CaIn2Se4 (space group I422) / PBEsol / Debye temperature from elastic wave velocities: 193.3 K
Ru3Al2Si (space group Cmmm) / HSE06 / Debye temperature from elastic wave velocities: 580.1 K
NaCa₂AsO (space group P4/mmm) / PBEsol / Debye temperature from elastic wave velocities: 467.7 K
MgCd₄Se₅ (space group I-4m2) / PBEsol / Debye temperature from elastic wave velocities: 189.7 K
ZrAuGa₂ (space group P4/mmm) / PBEsol / Debye temperature from elastic wave velocities: 299.0 K
PtAu₂Zn (space group P4/mmm) / PBEsol / Debye temperature from elastic wave velocities: 248.4 K
AgCuAl₂Se₄ (space group I-4) / vdW-DF2 / Debye temperature from elastic wave velocities: 242.4 K
Mg3Zn5S5Te3 (space group P3m1) / PBEsol / Debye temperature from elastic wave velocities: 259.5 K
AgMg2GaSe4 (space group I-42m) / PBEsol / Debye temperature from elastic wave velocities: 217.7 K
SrAuF5 (space group P-1) / HSE06 / Debye temperature from elastic wave velocities: 184.0 K
Cd₂HgZnS₄ (space group P-4m2) / LDA / Debye temperature from elastic wave velocities: 226.5 K
CaLaNi₂Si₄ (space group Amm2) / PBEsol / Debye temperature from elastic wave velocities: 464.2 K
Na₂AlGaS₄ (space group I-4) / PBEsol / Debye temperature from elastic wave velocities: 253.4 K
Mg₂CdZn₂Se₅ (space group I-4m2) / HSE06 / Debye temperature from elastic wave velocities: 243.9 K
In₂Ga₃AlP₆ (space group Pmm2) / PET-MAD-S 1.6 (machine-learned potential) / Debye temperature from elastic wave velocities: 378.3 K
Ba₂AlNbO₆ (space group P4/mmm) / PBEsol / Debye temperature from elastic wave velocities: 587.2 K
InB3P2As2 (space group Amm2) / MACE-MPA-0 (machine-learned potential) / Debye temperature from elastic wave velocities: 357.4 K
CoAgTe₄ (space group P2/m) / HSE06 / Debye temperature from elastic wave velocities: 210.3 K
SrLa₂Te₂F₄ (space group I4/mmm) / PBEsol / Debye temperature from elastic wave velocities: 305.5 K
Ba₃SSe₂ (space group P-3m1) / r2SCAN / Debye temperature from elastic wave velocities: 226.7 K
CaLa₂Au (space group R-3m) / HSE06 / Debye temperature from elastic wave velocities: 102.7 K
CuAlSn (space group F-43m) / PBEsol / Debye temperature from elastic wave velocities: 285.6 K
AgTlTe (space group P-6m2) / PBEsol / Debye temperature from elastic wave velocities: 129.0 K
La3AsS2 (space group Immm) / HSEsol / Debye temperature from elastic wave velocities: 318.9 K